First-principles data

With r2SCAN + spin-orbit coupling, we obtain for conduction-band electrons in LaScGeO₅ in C2/c, #15 a Seebeck coefficient at 900 K (doping 1e+18 per cm³) of -566 μV/K, a Seebeck coefficient at 900 K (doping 1e+19 per cm³) of -369 μV/K, a Seebeck coefficient at 900 K (doping 1e+20 per cm³) of -183 μV/K and a Seebeck coefficient at 900 K (doping 1e+21 per cm³) of -49 μV/K.
With HSE06 + spin-orbit coupling, we obtain for conduction-band electrons in gold(III) phosphate in C2/c, #15 a Seebeck coefficient at 900 K (doping 1e+18 per cm³) of -807 μV/K, a Seebeck coefficient at 900 K (doping 1e+19 per cm³) of -608 μV/K, a Seebeck coefficient at 900 K (doping 1e+20 per cm³) of -410 μV/K and a Seebeck coefficient at 900 K (doping 1e+21 per cm³) of -214 μV/K.
Calculations on conduction-band electrons in Ca₃Al₃NbSi₂O₁₄ in P321, #150 with HSE06 + spin-orbit coupling yield a Seebeck coefficient at 900 K (doping 1e+18 per cm³) of -796 μV/K, a Seebeck coefficient at 900 K (doping 1e+19 per cm³) of -598 μV/K, a Seebeck coefficient at 900 K (doping 1e+20 per cm³) of -399 μV/K and a Seebeck coefficient at 900 K (doping 1e+21 per cm³) of -198 μV/K.
With r2SCAN + spin-orbit coupling, we obtain for conduction-band electrons in titanium trisulfide in P2₁/m, #11 (remark: The undoped crystal's own electrons and holes change the coefficient by 10 μV/K or more up to 10¹⁹ per cm³ at 600 K and up to 10¹⁹ at 900 K, and the second set's often at heavier doping and lower temperature too. Those values, of which some even have their sign reversed, hang on the gap, and on giving electrons and holes the same relaxation time. r2SCAN usually makes a gap too narrow. HSE06 gives these bands a gap of 1.08 eV) a Seebeck coefficient at 900 K (doping 1e+18 per cm³) of 18 μV/K, a Seebeck coefficient at 900 K (doping 1e+19 per cm³) of -155 μV/K, a Seebeck coefficient at 900 K (doping 1e+20 per cm³) of -267 μV/K and a Seebeck coefficient at 900 K (doping 1e+21 per cm³) of -117 μV/K.
Calculations on conduction-band electrons in langasite-type BTGS with r2SCAN + spin-orbit coupling yield a Seebeck coefficient at 900 K (doping 1e+18 per cm³) of -636 μV/K, a Seebeck coefficient at 900 K (doping 1e+19 per cm³) of -439 μV/K, a Seebeck coefficient at 900 K (doping 1e+20 per cm³) of -250 μV/K and a Seebeck coefficient at 900 K (doping 1e+21 per cm³) of -94 μV/K.
Calculations on holes in K2LiBO3 in C2 with r2SCAN + spin-orbit coupling (remark: The holes are so heavy that they may hop rather than move in bands, which the calculation assumes) yield a Seebeck coefficient at 900 K (doping 1e+18 per cm³) of 840 μV/K, a Seebeck coefficient at 900 K (doping 1e+19 per cm³) of 641 μV/K, a Seebeck coefficient at 900 K (doping 1e+20 per cm³) of 442 μV/K and a Seebeck coefficient at 900 K (doping 1e+21 per cm³) of 241 μV/K.
With HSE06 + spin-orbit coupling, we obtain for holes in KCd(CO3)F in P-6c2 (remark: The holes are so heavy that they may hop rather than move in bands, which the calculation assumes) a Seebeck coefficient at 900 K (doping 1e+18 per cm³) of 867 μV/K, a Seebeck coefficient at 900 K (doping 1e+19 per cm³) of 668 μV/K, a Seebeck coefficient at 900 K (doping 1e+20 per cm³) of 469 μV/K and a Seebeck coefficient at 900 K (doping 1e+21 per cm³) of 268 μV/K.
Calculations on p-type carriers in La₂ScInO₆ in P2₁/c, #14 with HSE06 + spin-orbit coupling yield a Seebeck coefficient at 900 K (doping 1e+18 per cm³) of 773 μV/K, a Seebeck coefficient at 900 K (doping 1e+19 per cm³) of 575 μV/K, a Seebeck coefficient at 900 K (doping 1e+20 per cm³) of 379 μV/K and a Seebeck coefficient at 900 K (doping 1e+21 per cm³) of 202 μV/K.
With HSE06 + spin-orbit coupling, we obtain for p-type carriers in Mg₂CdSeS₂ in Cmc2₁, #36 a Seebeck coefficient at 900 K (doping 1e+18 per cm³) of 783 μV/K, a Seebeck coefficient at 900 K (doping 1e+19 per cm³) of 584 μV/K, a Seebeck coefficient at 900 K (doping 1e+20 per cm³) of 388 μV/K and a Seebeck coefficient at 900 K (doping 1e+21 per cm³) of 202 μV/K.
Calculations on conduction-band electrons in Mg₂InPN₄ in Pmn2₁, #31 with HSE06 + spin-orbit coupling yield a Seebeck coefficient at 900 K (doping 1e+18 per cm³) of -488 μV/K, a Seebeck coefficient at 900 K (doping 1e+19 per cm³) of -293 μV/K and a Seebeck coefficient at 900 K (doping 1e+20 per cm³) of -122 μV/K.
With r2SCAN + spin-orbit coupling, we obtain for p-type carriers in molybdenum trioxide in P4/nmm, #129 (remark: The undoped crystal's own electrons and holes change the coefficient by 10 μV/K or more up to 10²⁰ per cm³ at 300 K, up to 10²⁰ at 600 K and up to 10²¹ at 900 K, and the second set's often at heavier doping and lower temperature too. Those values, of which some even have their sign reversed, hang on the gap, and on giving electrons and holes the same relaxation time. r2SCAN usually makes a gap too narrow. HSE06 gives these bands a gap of 0.82 eV) a Seebeck coefficient at 900 K (doping 1e+18 per cm³) of -99 μV/K, a Seebeck coefficient at 900 K (doping 1e+19 per cm³) of -97 μV/K, a Seebeck coefficient at 900 K (doping 1e+20 per cm³) of -63 μV/K and a Seebeck coefficient at 900 K (doping 1e+21 per cm³) of 124 μV/K.
With r2SCAN + spin-orbit coupling, we obtain for conduction-band electrons in CaPdBN in P4/nmm, #129 (remark: The undoped crystal's own electrons and holes change the coefficient by 10 μV/K or more up to 10²⁰ per cm³ at 300 K, up to 10²¹ at 600 K and up to 10²¹ at 900 K, and the second set's often at heavier doping and lower temperature too. Those values hang on the overlap, and on giving electrons and holes the same relaxation time. r2SCAN can close a real gap. HSE06 gives these bands no gap) a Seebeck coefficient at 900 K (doping 1e+18 per cm³) of -8 μV/K, a Seebeck coefficient at 900 K (doping 1e+19 per cm³) of -8 μV/K, a Seebeck coefficient at 900 K (doping 1e+20 per cm³) of -16 μV/K and a Seebeck coefficient at 900 K (doping 1e+21 per cm³) of -65 μV/K.
Calculations on conduction-band electrons in monoclinic CaGe₂O₅ with r2SCAN + spin-orbit coupling yield a Seebeck coefficient at 900 K (doping 1e+18 per cm³) of -506 μV/K, a Seebeck coefficient at 900 K (doping 1e+19 per cm³) of -310 μV/K and a Seebeck coefficient at 900 K (doping 1e+20 per cm³) of -134 μV/K.
Calculations on p-type carriers in SnB₂S₄ in Cccm, #66 with HSE06 + spin-orbit coupling yield a Seebeck coefficient at 900 K (doping 1e+18 per cm³) of 682 μV/K, a Seebeck coefficient at 900 K (doping 1e+19 per cm³) of 484 μV/K, a Seebeck coefficient at 900 K (doping 1e+20 per cm³) of 287 μV/K and a Seebeck coefficient at 900 K (doping 1e+21 per cm³) of 105 μV/K.
Calculations on electrons in BaGa2Se4 in Cccm with HSE06 + spin-orbit coupling yield a Seebeck coefficient at 900 K (doping 1e+18 per cm³) of -522 μV/K, a Seebeck coefficient at 900 K (doping 1e+19 per cm³) of -327 μV/K and a Seebeck coefficient at 900 K (doping 1e+20 per cm³) of -159 μV/K.
With HSE06 + spin-orbit coupling, we obtain for conduction-band electrons in orthorhombic perovskite sodium magnesium hydride a Seebeck coefficient at 900 K (doping 1e+18 per cm³) of -640 μV/K, a Seebeck coefficient at 900 K (doping 1e+19 per cm³) of -444 μV/K, a Seebeck coefficient at 900 K (doping 1e+20 per cm³) of -265 μV/K and a Seebeck coefficient at 900 K (doping 1e+21 per cm³) of -146 μV/K.
With r2SCAN + spin-orbit coupling, we obtain for electrons in Mg4V2O9 in P-3c1 (remark: The electrons are so heavy that they may hop rather than move in bands, which the calculation assumes) a Seebeck coefficient at 900 K (doping 1e+18 per cm³) of -873 μV/K, a Seebeck coefficient at 900 K (doping 1e+19 per cm³) of -674 μV/K, a Seebeck coefficient at 900 K (doping 1e+20 per cm³) of -476 μV/K and a Seebeck coefficient at 900 K (doping 1e+21 per cm³) of -278 μV/K.
Calculations on conduction-band electrons in Hf₂TiNi₂Pd₂As₄ in Pm, #6 with r2SCAN + spin-orbit coupling (remark: The undoped crystal's own electrons and holes change the coefficient by 10 μV/K or more up to 10²⁰ per cm³ at 300 K, up to 10²¹ at 600 K and up to 10²¹ at 900 K, and the second set's often at heavier doping and lower temperature too. Those values hang on the overlap, and on giving electrons and holes the same relaxation time. r2SCAN can close a real gap. HSE06 gives these bands no gap) yield a Seebeck coefficient at 900 K (doping 1e+18 per cm³) of -3 μV/K, a Seebeck coefficient at 900 K (doping 1e+19 per cm³) of -4 μV/K, a Seebeck coefficient at 900 K (doping 1e+20 per cm³) of -9 μV/K and a Seebeck coefficient at 900 K (doping 1e+21 per cm³) of -53 μV/K.
With HSE06 + spin-orbit coupling, we obtain for conduction-band electrons in Ag₂Mo₃Te₃O₁₆ in C2, #5 a Seebeck coefficient at 900 K (doping 1e+18 per cm³) of -731 μV/K, a Seebeck coefficient at 900 K (doping 1e+19 per cm³) of -532 μV/K, a Seebeck coefficient at 900 K (doping 1e+20 per cm³) of -335 μV/K and a Seebeck coefficient at 900 K (doping 1e+21 per cm³) of -143 μV/K.
Calculations on conduction-band electrons in wurtzite magnesium telluride with HSE06 + spin-orbit coupling yield a Seebeck coefficient at 900 K (doping 1e+18 per cm³) of -449 μV/K, a Seebeck coefficient at 900 K (doping 1e+19 per cm³) of -263 μV/K and a Seebeck coefficient at 900 K (doping 1e+20 per cm³) of -161 μV/K.
Calculations on conduction-band electrons in BaUSi₂O₈ in Cmcm, #63 with r2SCAN + spin-orbit coupling (remark: The electrons are so heavy that they may hop rather than move in bands, which the calculation assumes) yield a Seebeck coefficient at 900 K (doping 1e+18 per cm³) of -908 μV/K, a Seebeck coefficient at 900 K (doping 1e+19 per cm³) of -710 μV/K, a Seebeck coefficient at 900 K (doping 1e+20 per cm³) of -512 μV/K and a Seebeck coefficient at 900 K (doping 1e+21 per cm³) of -319 μV/K.
Calculations on electrons in Pb2AuI7 in P-1 with r2SCAN + spin-orbit coupling (remark: The undoped crystal's own electrons and holes change the coefficient by 10 μV/K or more up to 10¹⁹ per cm³ at 900 K, and the second set's often at heavier doping and lower temperature too. Those values hang on the gap, and on giving electrons and holes the same relaxation time. r2SCAN usually makes a gap too narrow. HSE06 gives these bands a gap of 1.29 eV) yield a Seebeck coefficient at 900 K (doping 1e+18 per cm³) of -370 μV/K, a Seebeck coefficient at 900 K (doping 1e+19 per cm³) of -480 μV/K, a Seebeck coefficient at 900 K (doping 1e+20 per cm³) of -315 μV/K and a Seebeck coefficient at 900 K (doping 1e+21 per cm³) of -106 μV/K.
With r2SCAN + spin-orbit coupling, we obtain for electrons in SrGe4O9 in P321 a Seebeck coefficient at 900 K (doping 1e+18 per cm³) of -514 μV/K, a Seebeck coefficient at 900 K (doping 1e+19 per cm³) of -318 μV/K and a Seebeck coefficient at 900 K (doping 1e+20 per cm³) of -141 μV/K.
Calculations on electrons in YCuSnSeS2 in Cmcm with r2SCAN + spin-orbit coupling (remark: The undoped crystal's own electrons and holes change the coefficient by 10 μV/K or more up to 10¹⁸ per cm³ at 900 K, and the second set's often at heavier doping and lower temperature too. Those values hang on the gap, and on giving electrons and holes the same relaxation time. r2SCAN usually makes a gap too narrow. HSE06 gives these bands a gap of 1.69 eV) yield a Seebeck coefficient at 900 K (doping 1e+18 per cm³) of -656 μV/K, a Seebeck coefficient at 900 K (doping 1e+19 per cm³) of -485 μV/K, a Seebeck coefficient at 900 K (doping 1e+20 per cm³) of -288 μV/K and a Seebeck coefficient at 900 K (doping 1e+21 per cm³) of -111 μV/K.